{"compound": "monoclinic HfO2", "space_group": "P21/c", "system": "Ca on Hf's site next to S on O's site, charge +1, spin 1/2, on the O site with 3 Hf at a mean 2.08 Å, about C1 symmetry, nucleus: Ca with 6 O at 2.15 to 2.42 Å and 1 S at 2.68 Å, part of the defect, 2.68 Å from the atom with the most spin", "method": "r2SCAN on HSE06 geometries", "remark": "this charge is never the stable one", "calcium-43 NQCC [MHz]": -3.36, "local spin population from Voronoi analysis [electrons]": 0.020}